[HISS] CrPS3Te, Co(Cr) in a sheet, 1 in 6: ionisation energy = 6.91 eV
[r²SCAN+SOC] AgAl7 (space group P4/mmm), Ag(Al)^{0} (site 3 of 4), 32-atom cell: density of states within about 0.4 eV of the Fermi energy = 0.350 states/eV per atom
[TASK] Mg2SeI2, neutral Se vacancy in a sheet, 35-atom cell: ionisation energy = 4.70 eV
[PBEsol] Ag2TlAsS4 (space group I222), (010) surface, 13.6 Å film (remark: doubtful: the cells may differ in a second way, such as a distortion that only some of them made, so their differences needn't come from the stated change): ionisation energy = 5.24 eV
[LDA] NiAu6Cu5 (space group Immm), (001) surface, 17.9 Å film (remark: doubtful: it includes the strain energy of another functional's geometry): γ_surf = 1.83 J m⁻²
[r2SCAN] Au3In3BiSb2 (space group P3m1), Hg(Au) (next to 4 In and 4 Sb), 1 in 12 (remark: doubtful): substitution energy = 0.78 eV
[HSE12] SnSiGe2 (space group Imm2), (010) surface, 13.6 Å film, hydrogen-capped: E_vac − E_CBM = 3.80 eV
[HSE06] Sr2SnS3 (space group C2/c), (110) surface, 10.8 Å film: calculated bandgap energy = 2.72 eV